First-principles data

Within DFT-r2SCAN, CaYPt₂ (No. 123) (+0.75% uniaxial strain along [001]) (remark: doubtful) is found to have a mean Fermi velocity of 7.137 10⁵ m/s. CsRbNa₂Ti₂O₆ (No. 38) was studied in DFT (LDA) (remark: doubtful: it includes the strain energy of another functional's geometry), where its energy of formation equals -2.75 eV per atom. Within DFT-PBEsol, Sn₆S₃Te₂Se (No. 8) is found to have a density of 5.983 g/cm³, a mean distance to the nearest neighbour of 2.861 Å, a lattice constant a of 7.302 Å, a lattice constant b of 12.71 Å, a lattice constant c of 7.270 Å and a β of the conventional cell of 110.0 °. Within rSCAN, TiCoAl₂ (No. 123) is found to have a density of states within about 0.2 eV of the Fermi level of 0.702 states/eV per atom, a mean Fermi velocity of 3.617 10⁵ m/s, a spin polarisation near the Fermi level of -24.70 % and a largest spin moment on one atom of 1.581 μB. ordered In₀.₂Al₀.₈N (No. 119) was studied in EV93, where its mean electron mass equals 0.30 electron masses. GaBP₂ (No. 156) (+2% uniaxial strain along [1-100]) was studied in PET-OMAD-S (machine-learned potential), where its mean lattice thermal conductivity at 300 K equals 45.47 W/(m K), its lattice thermal conductivity across the c axis at 300 K equals 48.30 W/(m K), its lattice thermal conductivity along the c axis at 300 K equals 39.80 W/(m K) and its mean lattice thermal conductivity at 300 K with a single isotope of each element equals 48.03 W/(m K). Sc₂NiZn₃ (No. 166) was studied in PET-OMat-S (machine-learned potential), where its elastic constant C44 equals 47.56 GPa, its Poisson's ratio (Hill average) equals 0.297, its longitudinal speed of sound in a polycrystal equals 5.016 km/s, its transverse speed of sound in a polycrystal equals 2.694 km/s and its elastic Debye temperature equals 354.5 K. Within DFT-r2SCAN, Cd2Si (Fm-3m) is found to have a density of 6.344 g/cm³, a mean distance to the nearest neighbour of 2.781 Å, a lattice constant a of 6.421 Å and a mean distance from the Cd site to its 4 nearest neighbours of 2.781 Å.